Computed values

| formula | space group | case | method | remark | result |
|---|---|---|---|---|---|
| amorphous In-Ga-Zn oxide (In:Ga:Zn = 1:1:4) | - | O atom (bonded to 1 In, 2 Ga and 1 Zn; 3.97 Å from the defect) at an O vacancy holding one H (charge +1; as H on metal; the missing O was bonded to 1 In, 1 Ga and 1 Zn; nearest metals In at 1.8 Å, Zn at 2.5 Å, Ga at 2.6 Å, In at 3.2 Å and Zn at 3.4 Å) | HSE06 on r2SCAN geometries | such values missed their lab check; a learned potential made the glass; the sign means little, as η is near 1 | C_Q(¹⁷O) -3.00 MHz |
| hydroxylated α-Al2O3(0001) with 15.3 bridging OH/nm² | - | reaction O-H* + HfCl4 → O-HfCl3* + HCl (first ligand exchange), 1.37 nm² simulation cell | RPBE//r2SCAN+rVV10 | not checked against measurements; other bonds change too | energy change on going from the separated reactants to the separated products -0.48 eV; ΔE_rxn from the separated reactants to the adsorbed products, prior to desorption -0.64 eV; desorption energy of the gas-phase product 0.16 eV |
| neutral Mn atom interacting with a neutral Mo atom in vacuum | - | lowest state found, impact parameter b = 0, vs. Ecm | scalar-relativistic PBE0 | not checked against measurements | r_min(E = 1 eV) 1.852 angstrom; r_min(E = 3 eV) 1.595 angstrom; r_min(E = 10 eV) 1.392 angstrom; r_min(E = 30 eV) 1.211 angstrom; r_min(E = 100 eV) 0.991 angstrom; r_min(E = 300 eV) 0.794 angstrom |
| Cl-substituted 4H-SiC(0001):OH (initially one OH per top-layer Si, 6.1 OH nm⁻² replaced) | - | reaction OH(surface) + 1/2 Cl2(g) → Cl(surface) + 1/2 O2(g) + 1/2 H2(g), in-plane supercell area: 0.98 nm2 | rev-vdW-DF2//r2SCAN+rVV10 | r2SCAN+rVV10 missed its lab check on metals; on the hexagonally stacked one of this polytype's two terraces; the starting surface has a lower form | average ΔE of reaction over the coverage range from zero to the present coverage 2.01 eV |
| CF3_ads on rhodium (211) | - | - | r2SCAN+rVV10//rev-vdW-DF2 | the same calculation in rev-vdW-DF2 missed its lab check; the slab's lower magnetic state isn't used | formation energy relative to HF(g), CH4(g) and H2(g) 1.88 eV |
| gas-phase dissociation IrCp(NH3)⁻ (rearranged) → Ir(NH3)⁻ (as loosely held pieces) + Cp | - | - | ωB97M-V//ωB97X-D3(BJ) | not checked against measurements | ΔE_diss(0 K) 2.95 eV |
| CH2CH adsorbed on the (111) facet of CoSi2 with Si as the terminating layer | - | - | rev-vdW-DF2 | - | q_ads (Bader) -0.94 e; adsorption-induced work function shift Δφ for a surface area of 1.12 nm² per adsorbate -0.40 eV; highest-frequency harmonic mode of the adsorbate 3034 1/cm |
| gas-phase reaction PH2(tBu) + NH3 → PH2(NH2) + isobutane | - | - | ωB97M(2)//PBE0-D3(BJ) | not checked against measurements | ΔH_298K for the reaction 3.2 kJ/mol |
| β-nickel monoaluminide | - | Ni-site P (P_Ni) | RPBE | not checked against measurements | defect relaxation volume 5.2 Å³; dE_f/dε for biaxial strain in the (001) plane, tension positive -33 meV/%; strain derivative of the defect formation energy under uniaxial tension along [100] -10 meV/% |
| SiCl2I* → SiClI* + Cl* on Ru/Si-terminated RuSi(110) with the CsCl structure | - | - | harmonic transition-state theory on rev-vdW-DF2 | this method missed its lab check on barriers; the saddle has no imaginary mode on a rigid slab | log10(k1/s⁻¹), forward step, T = 200 °C 4.7; log10(k1/s⁻¹), forward step, T = 300 °C 6.2; log10(k1/s⁻¹), forward step, T = 400 °C 7.2; common logarithm of the rate constant of the back reaction in s⁻¹ per site, at 300 °C and unit coverages 11.2 |
| neutral Se atom interacting with a neutral Hg atom in vacuum | - | lowest state found, impact parameter b = 0, vs. Ecm | scalar-relativistic ωB97M-V | not checked against measurements | r_min(E = 1 eV) 2.027 angstrom; r_min(E = 3 eV) 1.885 angstrom; r_min(E = 10 eV) 1.673 angstrom; r_min(E = 30 eV) 1.443 angstrom; r_min(E = 100 eV) 1.176 angstrom; r_min(E = 300 eV) 0.941 angstrom |
| CsTe2O6 | Fd-3m | structure optimized with r2SCAN | PBEsol + Boltzmann transport with a constant mean free path | not checked against measurements | orbital MR (B ⊥ I, Bλ = 100 T nm, three-axis average) 8.0 %; orbital MR (B ⊥ I, Bλ = 1000 T nm, three-axis average) 280 %; orbital Δρ∥/ρ0 averaged over three axes at Bℓ = 100 T·nm 1.1 %; orbital Δρ∥/ρ0 averaged over three axes at Bℓ = 1000 T·nm 12 % |
| an adlayer of N(CH3)2 on Al/Sc-terminated Al3Sc(111) | - | 1.16 nm² cell | RPBE//rev-vdW-DF2 | not checked against measurements | integral formation energy per adsorbate at 0.9 nm⁻² coverage, vs. CH4(g), NH3(g) and H2(g) 2.19 eV; integral formation energy per adsorbate at 1.7 nm⁻² coverage, vs. CH4(g), NH3(g) and H2(g) 2.19 eV; integral formation energy per adsorbate at 2.6 nm⁻² coverage, vs. CH4(g), NH3(g) and H2(g) 2.24 eV; integral formation energy per adsorbate at 3.4 nm⁻² coverage, vs. CH4(g), NH3(g) and H2(g) 2.26 eV; integral formation energy per adsorbate at 4.3 nm⁻² coverage, vs. CH4(g), NH3(g) and H2(g) 2.51 eV; integral formation energy per adsorbate at 5.2 nm⁻² coverage, vs. CH4(g), NH3(g) and H2(g) 2.63 eV |
| gas-phase dissociative ionization e⁻ + MnMe(CO)4 → MnMe(CO)3⁺ + CO + 2 e⁻ | - | - | r2SCAN-D4//ωB97X-D3(BJ) | not checked against measurements; a ground state's spin is unsure | 0 K thermochemical limit for the reaction 9.54 eV |
| dissociative electron attachment to gas-phase AuS producing Au⁻ and S | - | - | CCSD(T)//ωB97X-D3(BJ) | not checked against measurements; includes a large, rough spin-orbit shift | 0 K thermochemical limit for the reaction 0.38 eV |
| neutral Cu atom interacting with a neutral Y atom in vacuum | - | lowest electronic state found, unrestricted calculation | scalar-relativistic r2SCAN | - | excess of α over β electrons at an interatomic distance of 1.2 Å 2; excess of α over β electrons at an interatomic distance of 1.3 Å 2; excess of α over β electrons at an interatomic distance of 1.4 Å 2; excess of α over β electrons at an interatomic distance of 1.5 Å 2; excess of α over β electrons at an interatomic distance of 1.6 Å 2; excess of α over β electrons at an interatomic distance of 1.8 Å 2 |
| InGaZnO4 in the amorphous state | - | In atom (bonded to 6 O; 3.68 Å from the defect) at an O vacancy holding two H (charge +2; as one H on metal and a hydroxyl; the missing O was bonded to 2 Ga and 1 Zn; nearest metals Ga at 2.0 Å, Zn at 2.1 Å, Ga at 2.5 Å, Ga at 3.1 Å and In at 3.4 Å) | r2SCAN meta-GGA | such values missed their lab check, which had only other elements; a learned potential made the glass | C_Q (e²qQ/h) of ¹¹⁵In 209 MHz; EFG asymmetry parameter η 0.67 |
| Be-Si co-doped wurtzite AlN with 12.5% Be and 12.5% Si on the cation sites | - | σ = 0, Al36Be6Si6N48 SQS (one configuration), lowest path found for P reversal of 48 f.u., no constraint on the path | r2SCAN+rVV10 | not checked against measurements | ferroelectric switching barrier 76.2 meV per formula unit |
| gaseous NbF⁻ | - | anion of: niobium monofluoride | ωB97M-V//ωB97X-D3(BJ) | a ground state's spin is unsure | ground-state spin multiplicity (2S + 1) 4 |
| CH3CH(CH3)NCH(O)CHNCH(CH3)CH3_ads on nickel (111) | - | - | RPBE//rev-vdW-DF2 | the same calculation in rev-vdW-DF2 missed its lab check | E_f (vs. CH4(g), NH3(g), H2O(g), H2(g)) 10.83 eV |
| an isolated pair of neutral Na and Sn atoms | - | lowest electronic state found, classical scattering by the repulsive part of the potential, Na striking Sn at rest, by laboratory energy | scalar-relativistic r2SCAN | not checked against measurements | −(1/N)(dE/dx)_n at E = 119 eV 117 eV Å²; −(1/N)(dE/dx)_n at E = 358 eV 212 eV Å²; −(1/N)(dE/dx)_n at E = 1194 eV 344 eV Å²; −(1/N)(dE/dx)_n at E = 3581 eV 489 eV Å² |
| In2Au2Sr | Pnma | r2SCAN cell and atomic positions, with c > a > b | r2SCAN + Boltzmann transport with a constant mean free path | this method missed its lab check; the bands' parts of the mean Hall coefficient nearly cancel, so unequal scattering could change even its sign | ordinary RH at 295 K (H ∥ a, low-field limit, negative if electron-like) 0.129 ×10⁻¹⁰ m³/C; ordinary Hall effect (OHE) coefficient in a weak b-axis magnetic field at 295 K (negative for electrons) 1.69 ×10⁻¹⁰ m³/C; ordinary weak-field Hall coefficient at 295 K with the field along the c axis (negative for electron-like carriers) 0.825 ×10⁻¹⁰ m³/C; ordinary Hall coefficient R0 in the weak-field limit at 295 K, averaged over directions (negative for electron-like carriers) 0.881 ×10⁻¹⁰ m³/C |
| β-Si3N4(0001) with surface densities of 6.0 nm⁻² for NH2 and 6.0 nm⁻² for NH | - | band of the scissor of NH2 bonded to Si (4 modes per cell) at the reacting site before the step N-H* + Hf(MeCp)2Me(OMe) → N-Hf(MeCp)2(OMe)* + CH4, slab model with a cell area of 1.5 nm² | DFT (PBEsol) | not checked against measurements | infrared intensity per cell for polarization perpendicular to the surface 120 km/mol |
| bare W(110) surface | - | reaction [S]* + HfCl4 → Cl* + [S]HfCl3* at a full inhibitor layer of butanethiol (bound by BuSH → C4H9* + S* + ½ H2; 2.7 per nm²), 1.48 nm² periodic slab model | r2SCAN+rVV10 | not checked against measurements; an unconfirmed saddle; the top may be a constrained point on the way into the layer | transition-state level, with the zero of energy at the separated reactants -0.26 eV; reaction barrier from the adsorbed state 0.33 eV |